First-principles data

monoclinic Na2RhO3 (C2/m) by DFT-r2SCAN -> magnetization M 0.17 μB/atom
tetragonal Mn2Ni4GaAl (P4/mmm) by DFT-r2SCAN -> magnetization M 1.21 μB/atom
tetragonal VCo3Pt12 (P4/mmm) by DFT-r2SCAN -> magnetization M 0.66 μB/atom
K4PdPu3O12 (Im-3m) by r2SCAN+U -> magnetization M 0.40 μB/atom
monoclinic Ti2VMo6 (C2/m) by DFT-r2SCAN -> magnetization M 0.07 μB/atom
orthorhombic La4GeSi3 (Pmm2) by DFT-r2SCAN -> magnetization M 0.00 μB/atom
orthorhombic Mn3Fe13 (Amm2) by DFT-r2SCAN -> magnetization M 2.29 μB/atom
tetragonal CaCo4Sn2Ge4 (I-42m) by DFT-r2SCAN -> magnetization M 0.00 μB/atom
La3Mg2Zn (P4/mmm) by DFT-r2SCAN -> magnetization M 0.00 μB/atom
monoclinic NiSn3F9 (Cc) by r2SCAN+U -> magnetization M 0.00 μB/atom
TlGdOSe (P4/nmm) by r2SCAN+rVV10 -> magnetization M 0.00 μB/atom
tetragonal Ti2MoSb (P4/mmm) by DFT-r2SCAN -> magnetization M 0.07 μB/atom
monoclinic Y5Fe (C2/m) by DFT-r2SCAN -> magnetization M 0.00 μB/atom
monoclinic Ca2Ag3USe6 (C2/m) by r2SCAN+rVV10 -> magnetization M 0.00 μB/atom
Sr4Cu (I4/m) by DFT-r2SCAN -> magnetization M 0.05 μB/atom
hexagonal LaFe3Ga2 (P6/mmm) by DFT-r2SCAN -> magnetization M 0.00 μB/atom